Calculated properties

[DFT (r2SCAN)] CsRb2K3F6 (C2/m): zz component of the Cs electric-field-gradient tensor in its principal axis system = -5.67 ×10²¹ V/m², cesium electric field gradient (EFG) asymmetry parameter = 0.48, Cs NQCC (absolute value) = 0.470 MHz, frequency of the uppermost Cs NQR line = 0.098 MHz, zz component of the Rb electric-field-gradient tensor in its principal axis system = -2.91 ×10²¹ V/m², rubidium electric field gradient (EFG) asymmetry parameter = 0.29
[r2SCAN+rVV10] pyrargyrite Ag3SbS3 (R3c): bulk modulus B = 36 GPa
[DFT (r2SCAN)] Ti4ON (I41md): N NQCC (absolute value) = 0.127 MHz, frequency of the uppermost N NQR line = 0.102 MHz
[DFT (r2SCAN)] IrAgBr2F4 (P-1): calculated electronic band gap = 0.0 eV
[DFT (r2SCAN)] ScRh4Ge6 (I-42m): shear modulus of elasticity = 60.3 GPa, Young's modulus = 160 GPa, ν = 0.32, theoretical density = 7.88 g/cm^3, bulk modulus under hydrostatic loading = 150 GPa, universal anisotropy index A^U = 0.53
[DFT (r2SCAN)] intermetallic BaZn2Ga3 (P6/mmm): reflectivity for light of wavelength 450 nm = 70 %, reflectivity for light of wavelength 550 nm = 65 %, reflectivity for light of wavelength 633 nm = 65 %, reflectivity for light of wavelength 650 nm = 67 %
[r2SCAN+U+rVV10] C2H7CoO8P (P2_1/c): shortest H–O distance = 0.98 angstrom, shortest H–C distance = 1.09 angstrom, shortest C–O distance = 1.25 angstrom, shortest P–O distance = 1.50 angstrom, shortest Co–O distance = 2.02 angstrom
[DFT (r2SCAN)] lithium samarium europium oxide LiSmEu2O4 (Pnma), 151Eu Mössbauer spectrum: ⟨δ⟩ relative to EuF3 = -10.7 mm/s
[r2SCAN+U] barium lanthanum manganese oxide BaLaMnO4 (Pnma): ΔE_hull = 0.0 meV per atom, theoretical density = 6.38 g/cm^3
[DFT (r2SCAN)] lanthanum gold nitride La4Au2N (Cmce): N 2p orbital occupancy per atom = 3.9, occupied N 2p band centre relative to EF = -2.92 eV
[DFT (r2SCAN)] potassium platinum fluoride K6PtF12 (R-3): net spin moment = 0.1 μ_B/atom
[DFT (r2SCAN)] intermetallic BaCuZn (P6_3/mmc): ρλ along the worst axis = 15.5 ×10⁻¹⁶ Ω m²
[DFT (r2SCAN)] intermetallic La2PdCu6Al3 (P2/m): avg. Bader vol. (La) = 21.2 Å^3, avg. Bader vol. (Pd) = 21.5 Å^3, avg. Bader vol. (Cu) = 16.5 Å^3, avg. Bader vol. (Al) = 12.7 Å^3
[r2SCAN+rVV10] thallium dysprosium gallium iodide Tl2DyGaI6 (R3): m*_DOS (electrons) = 2.7 m0, conduction-band effective DOS at 300 K = 1.1e+20 cm⁻³, energy separation to the next conduction band = 0.07 eV, effective mass of a hole (m*h) = 0.85 m0, hole DOS effective mass = 0.85 m0, valence band effective density of states Nv at 300 K = 2e+19 cm⁻³
[DFT (r2SCAN)] Ba2MgRh2 (Immm): volume = 26 Å³ per atom
[DFT (r2SCAN)] Pd6AgSn (P4/mmm): bulk modulus B = 162 GPa